In2Ga2Se3Te in P3m1, I substituting for Se (site 3 of 3), 1 in 12
functional: PBE+D3(BJ)
remark: doubtful
ΔE_sub: 0.78 eV

B1 ZnO, N_O, on 1 of 16 sublattice sites
functional: DFT-PBE
ΔE_sub: 4.46 eV

triclinic Cd3SSeTe in P1, As_Te (site 1 of 2), on 1 of 4 sublattice sites
functional: MACE-MPA-0+D3(BJ) (machine-learned potential)
ΔE_sub: 0.87 eV

TiNiSi2 in Pmmm, Fe substituting for Ni, 1 in 8
functional: DFT-r2SCAN
ΔE_sub: 0.92 eV

Si, Sb_Si, on 1 of 54 sublattice sites
functional: TPSS
remark: doubtful: it includes the strain energy of another functional's geometry
ΔE_sub: 1.07 eV

trigonal In3GaSe3S in P3m1, Sb_S, (0001) biaxial strain ε_∥ = -3% (ordered-cell indexing), 1 of 4 sublattice sites
functional: PBE+D3(BJ)
ΔE_sub: 2.46 eV

rhombohedral AgLi5AlSn in R3m, Pb_Ag, on 1 of 4 sublattice sites
functional: revTPSS
remark: doubtful: it includes the strain energy of another functional's geometry
ΔE_sub: 0.40 eV

Cd2ZnTe3 in P3m1, In substituting for Zn, 1 in 4
functional: MACE-MPA-0 (machine-learned potential)
ΔE_sub: 0.60 eV

tetragonal MgAgSb in I-4m2, Se_Sb, +1.2% (001) epitaxial strain, dopant fraction 1/8
functional: r²SCAN+rVV10
remark: doubtful: it includes the strain energy of another functional's geometry
ΔE_sub: 0.01 eV

rhombohedral Sb2S3 in R-3m, I_S (3-fold site), on 1 of 21 sublattice sites
functional: DFT (LDA)
remark: doubtful: it includes the strain energy of another functional's geometry
ΔE_sub: 0.26 eV

trigonal SnGe7 in P3m1, Bi_Sn, on 1 of 4 sublattice sites
functional: DFT (LDA)
ΔE_sub: 0.87 eV

trigonal WSiC2 in P3m1, P_C (next to 4 Si), on 1 of 16 sublattice sites
functional: LAK
remark: doubtful: it includes the strain energy of another functional's geometry
ΔE_sub: 0.70 eV

1T-HfS2 in P-3m1, I substituting for S, under -3% of biaxial strain in the (0001) plane, 1 in 18
functional: MACE-MPA-0+D3(BJ) (machine-learned potential)
ΔE_sub: 0.53 eV

Ga2AlAs3 in Imm2, Zn substituting for Ga, 1 in 10
functional: MACE-MPA-0 (machine-learned potential)
ΔE_sub: 0.36 eV

tetragonal RuCoNi2Si8 in P4/mmm, Au_Ni, on 1 of 4 sublattice sites
functional: DFT-PBE
ΔE_sub: 1.66 eV

trigonal Mg2CdZnTe4 in P3m1, Al_Cd, on 1 of 4 sublattice sites
functional: WC
remark: doubtful: it includes the strain energy of another functional's geometry
ΔE_sub: 0.95 eV

trigonal TaWC in P3m1, Si_C, on 1 of 9 sublattice sites
functional: DFT-r2SCAN
ΔE_sub: 3.62 eV

orthorhombic LiLaTi2O6 in Pmm2, Nb_Ti, on 1 of 8 sublattice sites
functional: SevenNet-0 (machine-learned potential)
ΔE_sub: 1.62 eV

trigonal TiSiC2 in P3m1, P_C (site 6 of 6), on 1 of 18 sublattice sites
functional: MACE-MPA-0 (machine-learned potential)
ΔE_sub: -0.35 eV

WC-type NbN, Ti_Nb, on 1 of 18 sublattice sites
functional: SevenNet-0 (machine-learned potential)
ΔE_sub: -1.19 eV

tetragonal ScTaO4 in I41md, Ti_Ta, on 1 of 6 sublattice sites
functional: DFT-PBEsol
ΔE_sub: 2.04 eV

NbMoN2 in P-3m1, Mn substituting for Mo, 1 in 8
functional: DFT-PBE
remark: doubtful: it includes the strain energy of another functional's geometry
ΔE_sub: -0.96 eV

alpha-SnO, Ga_Sn, on 1 of 16 sublattice sites
functional: rVV10
ΔE_sub: 0.65 eV

monoclinic Mg2GeSiN4 in P21, Ga_Si, on 1 of 4 sublattice sites
functional: r²SCAN+rVV10
remark: doubtful: it includes the strain energy of another functional's geometry
ΔE_sub: 4.34 eV